Calculated properties

amorphous Al2O3/amorphous SiO2 heterostructure, Al atom (bonded to 4 O at 1.74 to 1.82 Å; 4.7 Å from the defect's centre; 1.9 Å into the amorphous Al2O3 from the interface) at interstitial H (charge +1; 1.9 Å into the amorphous SiO2 from the interface) in a stack by r²SCAN ΔSCF on HSE06 geometries (remark: atoms' shifts narrowly missed their lab check; one small model of the interface; the frozen core made Al's shifts 12% off in test molecules) → Al 2p binding energy shift relative to the average inside the defect-free amorphous Al2O3 0.68 eV
coherently strained AlAs on GaAs(001), Al atom (bonded to 4 As at 2.45 to 2.46 Å; 0.7 Å into the AlAs from the interface) in a stack by HSE06 ΔSCF (remark: atoms' shifts narrowly missed their lab check; one small model of the interface; the frozen core made Al's shifts 12% off in test molecules) → ΔBE(Al 2p) vs. the AlAs interior mean -0.08 eV